Calculated properties

β-Si₃N₄(0001) with a mixed termination of 6.0 NH and 6.0 F per nm², etch step (*N)2(*NH)SiF + HF(g) + H2O(g) → (*N)(*NH)SiF2 + *NH + H2O(g) (HF breaking the Si-N back bond (to *N), with H2O as the proton's relay), supercell cross-section 1.50 nm² by transition-state theory on r²SCAN+rVV10 (remark: this method missed its lab check on barriers) -> log10 of the rate constant of crossing the barrier in s⁻¹ (from the adsorbed state, 25 °C) -9.1, log10 of the rate constant of crossing the barrier in s⁻¹ (from the adsorbed state, 250 °C) -0.8, log10 of the rate constant of crossing the barrier in s⁻¹ (from the adsorbed state, 600 °C) 3.5
CF₂ on GaN(10-10) with every surface Ga bonded to one F and every surface N bonded to one H, associative (non-dissociative) adsorption at 1.01 nm⁻² by ωB97M-V//r²SCAN+rVV10 (remark: not checked against measurements; at best metastable, as a reacted form is lower in r2SCAN+rVV10; a bond of the surface opens) -> adsorption energy (negative if bound) -0.84 eV
unmodified tantalum (110), ordered monolayer of the carboxylic acid C7H5F9O2 (R-COOH → RCOO* + ½ H2, R = 1H,1H,2H,2H-perfluorohexyl), surface density 3.26 molecules per nm², 1 in each cell by rev-vdW-DF2 (remark: not checked against measurements) -> work function of the uncoated surface 4.99 eV
Ir(cyclo[CH₂CH₂CHCHCH₂CHCHCH])(MeCp)* → Ir(MeCp)* + cyclo[CH₂CH₂CHCHCH₂CHCHCH]* on Ir(100) by harmonic transition-state theory on rev-vdW-DF2 (remark: this method missed its lab check on barriers; close to its periodic image, so may depend on the cell's size; DFT didn't follow the whole path) -> log10 of the backward rate constant in s⁻¹ (300 °C, per site at unit coverages) -4.7
ferroelectric orthorhombic HfO₂, pair made of a substitutional C impurity at the O site and a substitutional Si impurity at the Hf site, net charge -2, oxygen site of coordination number 4, defect symmetry C1 by HSE06 at r²SCAN's lattice -> mean distance from Si to 2 O neighbours (for the defect's Si) 1.691 Å, bond length C-Si (at the defect) 1.850 Å
gas-phase dissociative ionization e⁻ + MnCp(CO)2(OH2) → MnCp(CO)(OH2)⁺ + CO + 2 e⁻ by PBE0-D3(BJ)//ωB97X-D3(BJ) (remark: not checked against measurements) -> thermochemical threshold energy at 0 K 6.85 eV
B on Si's site near the interface of SiO2 on Si(001) (model 2), 0.6 Å into the amorphous SiO2 from interface 1 by HISS (remark: one site in one model; shallow levels aren't counted) -> stable charge with the Fermi level at the VBM of Si 1 e, stable charge with the Fermi level at the CBM of Si -1 e
otherwise H-terminated Ge(001)-(2×1), reaction I* + H* → HI(g) (recombinative desorption) at facing atoms of two dimer rows (Ge-I and Sn-H), periodic surface cell, 2.56 nm² by rev-vdW-DF2//r²SCAN+rVV10 (remark: r2SCAN+rVV10 missed its lab check on barriers; a spin crossing wasn't calculated; its electronic state is in doubt; no saddle was found) -> activation barrier 2.18 eV, overall barrier (largest rise from any state to a later one, desorption included) 2.18 eV
amorphous SiO₂ surface with a coverage of 4.1 OH/nm², etch step (*O)Si(OH)3 + H2O(g) + H2O(g) → *OH + H2O(g) + Si(OH)4(g) (H2O breaking the last Si-O back bond, with a second H2O as the proton's relay; once the site has reacted with 2 H2O), scission of the 1.63 Å bond at the Si with starting Si-O bonds of 1.62, 1.63, 1.63 and 1.63 Å, in-plane cell area 1.45 nm² by transition-state theory on r²SCAN+rVV10 (remark: this method missed its lab check on barriers; one patch of a glass that a learned potential made; one site of one small amorphous model; the products lie above the transition state; the saddle may be that of another motion; the surface is metastable, as it has a lower form) -> log10 of the rate constant of crossing the barrier in s⁻¹ (from the adsorbed state, 25 °C) -16.6, log10 of the rate constant of crossing the barrier in s⁻¹ (from the adsorbed state, 250 °C) -4.6, log10 of the rate constant of crossing the barrier in s⁻¹ (from the adsorbed state, 600 °C) 1.7
AlN, pair made of a substitutional O impurity at the N site and a substitutional Sc impurity at the Al site, energetically preferred configuration in each charge state by DD-r²SCAN (remark: not checked against measurements) -> transition level above valence band (+1/0) 5.32 eV, pressure coefficient of the transition level's height above the valence band (+1/0) 12 meV/GPa, pressure coefficient of the transition level's depth below the conduction band (+1/0) 31 meV/GPa
amorphous phase of In-Ga-Zn-O with 2:1:3 cation stoichiometry, In atom (bonded to 6 O; 3.88 Å from the defect) at an O vacancy with two H 3.6 and 3.9 Å away (charge +2; as one H on metal and a hydroxyl; the missing O was bonded to 1 In and 3 Zn; the metals nearest to the vacant site are Zn at 1.7 Å, Zn at 2.2 Å, Zn at 2.2 Å, In at 2.5 Å and Zn at 3.0 Å) by LAK on r²SCAN geometries (remark: such values missed their lab check, which had only other elements; a learned potential made the glass) -> quadrupole coupling C_Q of ¹¹⁵In 292 MHz
(2×1)-reconstructed Ge(100) surface with each dimer atom capped by a single H, ordered monolayer of the alkene C13H26O (Ge-H* + R-CH=CH2 → Ge-CH2CH2R*, R = 11-hydroxyundecyl), surface density 3.13 molecules per nm², 1 in each cell by r²SCAN+rVV10 on rev-vdW-DF2 geometries (remark: not checked against measurements) -> reaction energy per molecule (from the uncoated surface and the gas, negative if favourable) -2.46 eV
bare Rh(111), gain peak (mostly the Si-H stretch of SiH bonded to three Rh) in the infrared difference spectrum (after less before, reacting groups only, field normal to the surface, 20 cm-1 line width) of the step SiH2Cl* → SiH2* + Cl* (earlier: SiH2Cl2 dissociates at its bond to Cl), 1.0 nm² cell by r²SCAN+rVV10 (remark: not checked against measurements; the product may have lower forms) -> infrared intensity gained (per cell, as that of one line of the same height) 31 km/mol
H₃PO₄-aided attack of water that breaks the Ge–Ge bond of the Ge cluster model Ge(GeH₃)₂(OH)-GeH₃ in the aqueous phase, direct reaction in 1 M etchant without forming an adduct, 3 extra explicit solvent waters by r²SCAN-D4/SMD//B3LYP-D4 (remark: this method missed its lab check; ωB97M-V's barriers for Ge and SiGe are far above those from measured etch rates) -> Gibbs energy barrier at 25 °C (largest rise from the reactants or any minimum reached first) 140.1 kJ/mol, log10 of the Eyring rate per bond in s⁻¹ (25 °C, 1 mol/L of etchant) -11.8
Ni(acac)2-based thermal ALD of nickel on nickel (111) with HCHO as the reactant gas, doses: 10 Pa for 2 s then 100 Pa for 10 s, with 5 s purges, acac: acetylacetonate by a mean-field microkinetic model on optB88-vdW//rev-vdW-DF2 (worse than guessing on published processes) (remark: this model missed its lab check; the model has no sink for the precursor's carbon, so any that stays limits growth; self-limited growth, with solid C favoured) -> net Ni growth per cycle (300 °C) 1.0 atoms/nm², net Ni growth per cycle (400 °C) 0.91 atoms/nm²
C_Si near the SiO₂/4H-SiC polar-face interfaces (model 3), SiO₂ on carbon-face (000-1) 4H-SiC, site in the SiC 1.6 Å away from interface 2, with 4 nearest-neighbour C by HSE (remark: one site in one model; this method missed its lab check) -> effective correlation energy U (charge +1) -0.01 eV, effective correlation energy U (charge 0) 3.68 eV
perovskite SrHfO3 with 1 Cd for Sr in 8 formula units, stress-free, space group P-4m2, pseudocubic axes a ≤ b ≤ c by PBEsol on r²SCAN+rVV10 geometries (remark: not checked against measurements) -> mean Born effective charge of Sr along a 2.49 e, mean Born effective charge of Sr along b 2.49 e, mean Born effective charge of Sr along c 2.61 e, mean Born effective charge of Cd along a 2.33 e, mean Born effective charge of Cd along b 2.33 e, mean Born effective charge of Cd along c 2.74 e
the reaction SiF4* → SiF3* + F* on Si-terminated IrSi(011) (axes b < a < c) precovered with 15.3 Si per nm², 1.57 nm² cell by r²SCAN+rVV10//rev-vdW-DF2 (remark: not checked against measurements; the surface itself rearranges; the layer is metastable) -> reaction energy (each species adsorbed separately) -1.30 eV
Si-rich a-SiN:H with 13 at.% H (Si₅₂N₅₆H₁₆ model), reaction Si-Si + NH3 → Si-NH2 + H-Si of one molecule with one Si-Si bond, for one 2.34 Å bond taken as typical, between an attacked Si with 3 N and 1 Si nearest neighbours and a leaving Si with 2 N and 2 Si at 98°, 118° and 121° to the bond by r²SCAN+rVV10 (remark: barely checked against measurements; the glass is a bond-switching model; other bonds change too; probably about 0.2 eV too low, to judge by coupled cluster on molecules; leaves out any barrier to the bond's final parting) -> transition-state energy (relative to the free gas and the empty glass) 2.38 eV
amorphous InGaZnO4 with 6.9 OH per nm², gain peak (mostly the Si-H stretch of SiH2 bonded to two O) in the infrared difference spectrum (after less before, reacting groups only, field normal to the surface, 20 cm-1 line width) of the step O-SiH2(NHtBu)* + H2O → O-SiH2(OH)* + tBuNH2 (earlier: SiH2(NHtBu)2 binds at O-H and loses NHtBu as tBuNH2), 1.2 nm² cell by r²SCAN+rVV10 (remark: such values missed their lab check in r2SCAN+rVV10; one small patch, and a learned potential made the glass; the product may have lower forms) -> harmonic wavenumber 2213 cm-1
amorphous In-Zn-O with In:Zn = 1:5, O atom (bonded to 1 In and 3 Zn; 2.72 Å from the defect) at interstitial H (charge -1; as H on metal; nearest metals Zn at 1.6 Å, In at 1.9 Å, Zn at 2.2 Å, Zn at 3.1 Å and In at 3.2 Å) by HSE06 on r²SCAN geometries (remark: such values missed their lab check; a learned potential made the glass; usually not the lowest form at this charge; includes a lasting rearrangement of the glass) -> quadrupole coupling C_Q of ¹⁷O 1.78 MHz
a-SiOₓ (x = 1.5, Si₄₄O₆₆ model), one N2 molecule, at one cell's bottleneck, in a ring of 6 Si and 6 O atoms, centred 1.96 Å from the nearest atom of the undisturbed glass, closest contact N to O 2.44 Å by r²SCAN on r²SCAN+rVV10 geometries (remark: not checked against measurements; the glass is a bond-switching model) -> barrier to permeation (highest point of the easiest path through the glass, relative to the free gas) 1.90 eV, barrier to diffusion (highest point of the easiest path through the glass, relative to the lowest site) 2.00 eV
substitutional Zr impurity at a lattice site 1.9 Å beneath the (100) surface of Pd by BEEF-vdW on rescaled rev-vdW-DF2 geometries (remark: the same calculation in rev-vdW-DF2 missed its lab check on pure metals) -> substitution energy (Zr taken from solid Zr, Pd returned to solid Pd) -4.10 eV, segregation energy (from the like site 3.9 Å deep, negative if this site is favored) -0.22 eV
P21/c HfO₂ with 6.25% of the cations replaced by Y and 3.12% by W, 0 GPa, Hf₂₉Y₂WO₆₄ quasirandom supercell, single configuration by HSE (remark: not checked against measurements) -> mean optical permittivity 4.29
ZnTe (F-43m) at a substitutional Br doping level of 5.6×10²⁰ cm⁻³ (Te-site dopant fraction x = 3.12%), periodically repeated neutral impurity, at the pure host's r2SCAN+rVV10 lattice constants, SOC not included by r²SCAN (remark: not checked against measurements) -> number of free electrons per dopant 1
monoclinic Hf₀.₅Zr₀.₅O₂ (P21/c) missing 3.12% of its O atoms, with the resulting vacancies uncompensated, in-plane cell vectors of the polar phase's (001) plane scaled by -2% biaxial strain, own orientation of lowest energy, one special quasi-random Hf₁₆Zr₁₆O₆₂ cell by r²SCAN (remark: not checked against measurements) -> mean static permittivity (at fixed strain) 18.2, static permittivity normal to the film (at fixed strain, with its long axis along the film's normal and its twofold axis in the film's plane) 15.5, mean optical permittivity 5.13, lowest principal static permittivity (at fixed strain) 15.3, middle principal static permittivity (at fixed strain) 19.0, highest principal static permittivity (at fixed strain) 20.4
TiSi₂ in Fddd, randomly distributed substitutional Mg on Ti sites, defect-to-lattice-site ratio 11.9:100, corresponding to 36% of the titanium positions by r²SCAN on PBEsol geometries -> rough share of the projected density of states at the Fermi level (on Ti) 66 %, rough share of the projected density of states at the Fermi level (on Si) 33 %, rough share of the projected density of states at the Fermi level (on Mg) 1 %
amorphous Ga-Zn-O with Ga:Zn = 2:1, O atom (bonded to 1 Ga and 2 Zn; 2.25 Å from the defect) at an O vacancy (charge +2; the missing O was bonded to 2 Ga and 2 Zn; nearest metals Ga at 2.1 Å, Zn at 2.2 Å, Ga at 2.4 Å, Ga at 3.5 Å and Zn at 3.5 Å) by r²SCAN (remark: not checked against measurements; a learned potential made the glass; includes a lasting rearrangement of the glass; without the cell's charged background, about 0.2 eV higher per unit of positive charge; with the core hole its sign may differ) -> initial-state O 1s binding-energy shift (relative to its element's mean in the defect-free film) 0.29 eV, initial-state O 1s binding-energy shift (relative to the same atom without the defect) 0.99 eV
elementary step HCOOH* → CHOH* + O* on C₆H₆-covered Mo(110) with 1.7 preadsorbed C₆H₆ per nm², cell cross-section 1.75 nm^2 by harmonic transition-state theory on rev-vdW-DF2 (remark: this method missed its lab check on clean surfaces' barriers; the barrier may be too high, as the path starts above the reactants' lowest state) -> log10 of the forward rate constant in s⁻¹ (200 °C) 9.1, log10 of the forward rate constant in s⁻¹ (300 °C) 10.0, log10 of the forward rate constant in s⁻¹ (400 °C) 10.5, log10 of the backward rate constant in s⁻¹ (300 °C, per site at unit coverages) -0.5
the reaction SiH3N(CH3)2* → SiH2N(CH3)2* + H* on Si-terminated NiSi2(111) precovered with 7.8 CO per nm², 1.15 nm² cell by RPBE//rev-vdW-DF2 (remark: the layer has a lower arrangement that the search missed; the layer is metastable; it binds differently on the clean surface) -> energy of the transition state less that on the clean surface, both relative to the gas 1.11 eV
Hf(NH)F₂ on the mixed hafnium/nitrogen-terminated HfN (100) surface by r²SCAN+rVV10//rev-vdW-DF2 (remark: the same calculation in rev-vdW-DF2 missed its lab check) -> formation energy (against Hf(s), HF(g), NH3(g) and H2(g)) -6.30 eV
beta-Ga2O3 in C2/m, Fe on Ga's site next to Zn on Ga's site, in its lowest form at each charge by HSE (remark: the spin is unsure; the supercell may bias an open shell's anisotropy; not checked against measurements) -> slope of the formation energy with tensile biaxial strain in the (001) plane (charge +1, Fermi level at the valence band top) 35 meV/%, slope of the formation energy with tensile strain under uniaxial stress along [100] (charge +1, Fermi level at the valence band top) 23 meV/%